DFT results

When a free-standing (010)-cut slab of Pbca TiO<sub>2</sub> (brookite) containing 6 layers of metal atoms (Miller indices referred to a 9.2 × 5.4 × 5.1 Å cell, clean surface) is calculated with r2SCAN+rVV10 (remark: not checked against measurements), the mean d(M–O_2c) at the surface is 1.83 Å, the mean Bader charge of 2-coordinate oxygen at the surface is -1.08 e, the mean d(M–O_3c) at the surface is 1.94 Å and the mean Bader charge of 3-coordinate oxygen at the surface is -1.17 e.
When a substitutional Mo impurity at a lattice site 2.1 Å beneath the (0001) surface of Ru is calculated with rev-vdW-DF2 (remark: this method missed its lab check on pure metals), the ΔE<sub>sub</sub> (Mo from Mo(s), Ru to Ru(s)) is -0.61 eV and the energy of segregation from the corresponding site 4.2 Å deep to this site (negative if favorable) is -0.38 eV.
When aqueous [MoF5(H2O)] (octahedral, doublet) is calculated with ωB97M-V/SMD//B3LYP-D4 with no outer waters, the q<sub>IAO</sub>(Mo) is 2.16 e, the mean q<sub>IAO</sub> per F ligand is -0.48 e, the IAO-derived charge of the aquo ligand is 0.26 e, the partial charge on the most positive H atom from intrinsic atomic orbital analysis is 0.466 e and the spin population ρ<sub>s</sub>(Mo) is 0.86.
We ran rev-vdW-DF2 on *CH<sub>3</sub>CH<sub>2</sub>CH<sub>2</sub>CH<sub>3</sub> → *CH<sub>3</sub>CH<sub>2</sub>CH<sub>2</sub>CH<sub>2</sub> + *H over W(110) (remark: not checked against measurements) and found that its reaction energy E<sub>rxn</sub>, non-interacting separate adsorbates is -0.80 eV.
We ran r2SCAN on r2SCAN+rVV10 geometries on the reaction Si-N + H2O → Si-OH + H-N of one molecule with one Si-N bond in silicon-rich hydrogenated amorphous silicon nitride (SiN:H) with 13% H (modelled as Si52N56H16) (at the bond with the lowest transition state found) (remark: barely checked against measurements; the glass is a bond-switching model; probably about 0.2 eV too low, to judge by coupled cluster on molecules) and found that its energy barrier relative to the most stable pre-reaction complex at the bond is 0.42 eV.
When MoBr<sub>4</sub> surface species on a Mo<sub>3</sub>Si(110) slab with silicon termination is calculated with rev-vdW-DF2, the ΔZPE_ads is 0.02 eV, the sum of net atomic Bader charges over the adsorbate is -1.08 e, the work function change upon adsorption at one adsorbate per 1.35 nm² is 0.26 eV and the highest harmonic vibrational frequency of the adsorbate is 226 1/cm.
When a substitutional C impurity at the N site neighboring a H interstitial (C<sub>N</sub>–H<sub>i</sub>) in aluminum nitride (AlN) (charge +1, spin 1/2, about Cs symmetry, nucleus: N with 4 Al at 1.87 to 1.90 Å, 3.03 Å from the atom with the most spin, mean of 2 alike) is calculated with r2SCAN on HSE06 geometries, the C<sub>Q</sub>(¹⁴N) is 0.25 MHz and the site spin magnetisation (Voronoi-cell integration) is 0.056 electrons.
We ran ωB97M-V/SMD//B3LYP-D4 on the second transition state for cleavage of the Si–O bond in the SiO<sub>2</sub> cluster model SiF<sub>3</sub>-OSiF<sub>3</sub> by OH⁻ in water (3 further explicit waters, etchant at 1 mol/L, associative path; at this point: Si-O breaks) and found that its Si–O(leaving group) Wiberg bond index is 0.10, its IAO charge on the central Si atom is 2.09 e and its IAO charge q(O) of the leaving atom is -1.06 e.
When the reaction SiH2* → SiH* + H* (decomposition of an adsorbed fragment; the group's H moves to a surface Ge atom that is two bonds from its site) bridging the two atoms of one dimer (Ge and Ge) on otherwise adsorbate-free Si(001)-(2×1) capped by one monolayer of Ge (2.36 nm² simulation cell) is calculated with r2SCAN+rVV10 (remark: the path was followed in a higher electronic state), the new H-Ge bond length in the product is 1.53 Å.
When the aqueous cleavage of the Si-O bond of Si(OH)2F-OSiH3 (a cluster model of SiO2) by acid hydrolysis with H3O⁺ (4 further explicit waters, etchant at 1 mol/L, associative path) is calculated with ωB97M-V/SMD//B3LYP-D4 (remark: this method missed its lab check; in ωB97M-V/SMD it lies below a neighboring minimum, so is no barrier from that side; probably too high, as the hydronium must stay beside the bond), the relative Gibbs energy of TS2 (hydrogen transfer, 25 °C, separated reactants as zero) is 60.7 kJ/mol.
We ran ωB97M-V//PBE0-D3(BJ) on the gas-phase reaction GaF3 → GaF2 + F (remark: not checked against measurements) and found that its enthalpy of bond dissociation at 298 K is 494.5 kJ/mol, its ΔG<sub>r</sub> at 298 K and 1 bar is 451 kJ/mol, its ΔG<sub>r</sub> at 500 K and 1 bar is 422 kJ/mol and its ΔG<sub>r</sub> at 700 K and 1 bar is 392 kJ/mol.
We ran r2SCAN+rVV10//rev-vdW-DF2 on the reaction MoO2(NH)Cl* → MoO2(HCl)N* on Mo/N-terminated β-Mo2N(001) (remark: the same calculation in rev-vdW-DF2 missed its lab check; the program warned about an electronic state) and found that its E<sub>TS</sub> − E<sub>IS</sub>, with the adsorbed reactant as initial state is 2.50 eV.
We ran PBEsol on r2SCAN geometries on interstitial Pd in amorphous Ru<sub>50</sub>Ta<sub>50</sub> (starting positions at the largest voids, after relaxation, mean over sites) (remark: not checked against measurements; a learned potential made the glass) and found that its E<sub>sol</sub> (ref. bulk Pd) is 0.08 eV.
We ran RPBE-D3//r2SCAN+rVV10 on the TMIn precursor adsorbed on a bare (110)-oriented InP substrate (coverage 0.68 per nm², reacted: split into InC2H6 (on In and P) and CH3 (on P), 1 In-C bond opened) (remark: the same calculation in r2SCAN+rVV10 missed its lab check; other products may be lower) and found that its adsorption energy of the reacted state relative to the gas-phase molecule (negative if exothermic) is -1.63 eV.
When a Ga atom (bonded to 4 O; 3.95 Å from the defect) at an O vacancy (charge 0; the missing O was bonded to 2 In and 2 Zn; nearest metals Zn at 1.6 Å, In at 1.9 Å, In at 2.2 Å, Zn at 2.4 Å and In at 3.5 Å) in a-InGaZnO (In:Ga:Zn = 2:1:1) is calculated with HSE06 on r2SCAN geometries (remark: such values missed their lab check; a learned potential made the glass; the sign means little, as η is near 1), the ⁷¹Ga quadrupolar coupling constant C_Q is 18.1 MHz.
When a Ga atom (bonded to 4 O; 3.37 Å from the defect) at interstitial H (charge -1; as a hydroxyl; nearest metals Ga at 2.6 Å, Ga at 2.6 Å, Ga at 2.7 Å, Ga at 2.8 Å and Ga at 2.8 Å) in amorphous InGaO_x (In/Ga = 1/5) is calculated with LAK on r2SCAN geometries (remark: such values missed their lab check; a learned potential made the glass; metals trap two of the electrons, and in HSE06 such forms are almost never as stable as charge +1; includes a lasting rearrangement of the glass), the ⁷¹Ga quadrupolar coupling constant C_Q is -8.8 MHz.
We ran RPBE on a N interstitial (N<sub>i</sub>) in cubic Co (Fm-3m, #225) (ferromagnetic host, most favorable position, nitrogen adjacent to 6 cobalt atoms, supplied by NH<sub>3</sub> giving off H<sub>2</sub>) (remark: this method missed its lab check on heats of solution) and found that its heat of solution without zero-point correction is 1.53 eV and its solution energy E<sub>sol</sub> including zero-point energy is 1.13 eV.
We ran a collision-limit estimate on r2SCAN-D4//PBE0-D3(BJ) with Lindemann falloff on the gas-phase reaction CH2CHCHCH2 → CH2CHCHCH + H (remark: not checked against measurements) and found that its log10 of the upper limit to the rate constant in s⁻¹ at 300 °C in 100 Pa of N<sub>2</sub> is -23.4.
We ran rev-vdW-DF2 with HSE06 band edges on a Ti interstitial (Ti<sub>i</sub>) in zinc-blende CdS (atoms exchanged with reservoirs of the pure elements) (remark: a lower state may be missing; an unsure finite-size correction; not checked against measurements) and found that its defect formation energy with E<sub>F</sub> halfway between the VBM and CBM is -0.07 eV and its most stable charge state with the Fermi level at midgap is 3 e.
We ran LDA on polar orthorhombic (Pca21) HfO2 with Er on 6.25% of the cation sites and compensating vacancies on 1.56% of the O sites ((111) film at 0% biaxial strain, one quasi-random Hf30Er2O63 cell, single domain, axis 1 the long one and 3 along the polarization as counted from fluorite) (remark: not checked against measurements) and found that its elastic modulus C11 is 409 GPa, its elastic modulus C22 is 401 GPa, its elastic modulus C33 is 394 GPa, its elastic modulus C23 is 138 GPa, its elastic modulus C13 is 134 GPa and its elastic modulus C12 is 168 GPa.
We ran RPBE//rev-vdW-DF2 on the loss of one H atom from adsorbed CH<sub>2</sub>CHCHC to the Al/Ir-terminated IrAl(110) surface, leaving CHCHCHC* and H* (remark: not checked against measurements) and found that its reaction energy E<sub>rxn</sub>, non-interacting separate adsorbates is -0.07 eV.
We ran HSE06//r2SCAN+rVV10 on the reaction O(surface) + 2 HCl(g) → 2 Cl(surface) + H2O(g) on initially clean bixbyite In<sub>2</sub>O<sub>3</sub>(111) with 3.4 O atoms per nm² each replaced by 2 Cl (in-plane supercell area: 1.78 nm2) (remark: not checked against measurements; a rebuilt layer, which a real surface needn't reach) and found that its mean reaction energy between zero coverage and this coverage is -2.01 eV and its mean ΔE<sub>rxn</sub> from 1.7 nm⁻² up to this coverage is -1.24 eV.
When Al on one Ir site paired with O displaced from the center of a second, vacant Ir site in cubic Ir (Fm-3m, #225) (periodic simulation cell of 108 sites) is calculated with r²SCAN (remark: not checked against measurements; may include binding to the vacancy beside O; only an order of magnitude, with no vibrational entropy), the log10 of the equilibrium association constant K = [XY]/([X][Y]) in dilute solution at 100 °C (pair and free-solute concentrations per host atom) is 13.2 and the log10 of the equilibrium association constant K = [XY]/([X][Y]) in dilute solution at 400 °C (pair and free-solute concentrations per host atom) is 7.5.
We ran PBEsol on HSE06 geometries on a substitutional Cl impurity at the O site (Cl<sub>O</sub>) in baddeleyite (ZrO<sub>2</sub>) (charge 0, spin 1/2, on the O site with 3 Zr at a mean 2.09 Å, about C1 symmetry, nucleus: Zr with 7 O at 2.03 to 2.32 Å, 4.02 Å from the atom with the most spin) (remark: hardly checked against measurements for such a metal; the orbital term is left out, and may be large; the isotropic part lacks core polarization) and found that its ⁹¹Zr anisotropic hyperfine coupling constant b (A∥ = a + 2b) is 1.29 MHz.
When MoO<sub>2</sub>Cl<sub>2</sub>/a-InGaZnO<sub>4</sub>, clean amorphous surface (molecular adsorbate, areal density 0.86 nm⁻²) is calculated with rev-vdW-DF2//r2SCAN+rVV10 (remark: not checked against measurements; partly dissociated, with a bond stretched by over 18%; one small patch, and a learned potential made the glass; at best metastable, as a reacted form is lower in r2SCAN+rVV10), the adsorption energy E<sub>ads</sub> (negative = exothermic) is -2.45 eV.
When orthorhombic titanium boride (Ti<sub>3</sub>B<sub>4</sub>) (Immm, #71) is calculated with HSE (remark: not checked against measurements), the total Fermi surface area, summed over both spins is 20.7 Å⁻², the average Fermi velocity is 6.05 ×10⁵ m/s and the Fermi-level DOS per atom is 0.221 states/(eV atom).
We ran GGA-PBEsol on polar orthorhombic (Pca21) ZrO2 with Lu on 3.12% of the cation sites and Ta on 3.12% of the cation sites (stress-free, one quasi-random Zr30LuTaO64 cell, single domain, axis 1 the long one and 3 along the polarization as counted from fluorite) (remark: not checked against measurements) and found that its elastic modulus C11 is 361 GPa, its elastic modulus C22 is 373 GPa, its elastic modulus C33 is 361 GPa, its elastic modulus C23 is 125 GPa, its elastic modulus C13 is 111 GPa and its elastic modulus C12 is 144 GPa.
When a pseudomorphic Pd overlayer on Ir(100) is calculated with RPBE (remark: the same calculation in r2SCAN+rVV10 missed its lab check on wetting), the E<sub>b</sub>(1 ML) = (E<sub>slab</sub> + N E<sub>atom</sub> − E<sub>ML</sub>/slab)/N is 3.62 eV and the energy per atom to bury the first monolayer beneath the top substrate layer is 0.98 eV.
We ran r2SCAN ΔSCF on an O atom (neighbours Ga at 1.83 Å (which has 4 O), In at 2.16 Å (5 O), In at 2.30 Å (5 O), In at 2.55 Å (4 O); 2.75 Å from the defect) at an O vacancy holding one H (charge -1; as H on metal; the missing O was bonded to 2 In, 1 Ga and 1 Zn; nearest metals Ga at 1.8 Å, In at 1.9 Å, Zn at 2.6 Å, In at 3.0 Å and Ga at 3.6 Å) in a-InGaZnO (In:Ga:Zn = 1:3:2) (remark: not checked against measurements; a learned potential made the glass; it may ionize in a larger cell; metals trap two of the electrons, and in HSE06 such forms are almost never as stable as charge +1; without the cell's charged background, about 0.2 eV higher per unit of positive charge) and found that its O 1s XPS binding energy shift vs. the mean over O atoms in the defect-free film is 0.36 eV.
We ran transition-state theory on HSE06-D3(BJ)//r2SCAN+rVV10 on the reaction Si-H* + Ru(EtCp)(dmpd) → Si-Ru(dmpd)* + EtCpH (with further changes of bonds; Ru(EtCp)(dmpd) = (2,4-dimethylpentadienyl)(ethylcyclopentadienyl)ruthenium) on silicon (100) surface, 2×1 dimer reconstruction, with one hydrogen atom on each dimer atom (surface cell area 1.18 nm², p = 10 Pa) (remark: r2SCAN+rVV10 missed its lab check on sticking probabilities; a lower path may exist; crowded by its periodic images; other bonds change too; the saddle covers only part of the step; with estimated vibrations) and found that its log10 of the net rate per site in s⁻¹ at 150 °C, ignoring competing reactions is -12.5, its log10 of the net rate per site in s⁻¹ at 250 °C, ignoring competing reactions is -10.2, its log10 of the net rate per site in s⁻¹ at 350 °C, ignoring competing reactions is -8.7 and its log10 of the net rate per site in s⁻¹ at 450 °C, ignoring competing reactions is -7.5.
We ran GGA-PBEsol on the band of the Hf-Cl stretch of Cl bonded to Hf (one mode per cell) at the reacting site after the step O-HfCl3* + NH3 → O-HfCl2(NH2)* + HCl (earlier: HfCl4 binds at O-H and loses Cl as HCl) on Q³ α-cristobalite SiO<sub>2</sub>(101) surface (4.9 SiOH nm⁻²) (slab model with a cell area of 1.6 nm²) (remark: not checked against measurements; the product may have lower forms; less sure, as it couples to atoms that were held) and found that its integrated IR absorption intensity per cell, polarised along the surface normal is 10 km/mol.
We ran r2SCAN molecular dynamics on one impact of a neutral 5 eV H atom on bare Cu(111) (incident along the normal, on a line that passes 0.71 Å from Cu at the top and 1.90 Å from Cu at the top, slab at 0 K) (remark: not checked against measurements; the total energy wasn't well conserved; the error in the total energy is over a tenth of the energy lost; one trajectory, not a mean; leaves out the loss to the electrons, which may be larger) and found that its kinetic energy of the reflected hydrogen atom is 4.60 eV and its E<sub>f</sub>/E<sub>i</sub> of the scattered H is 92.0 %.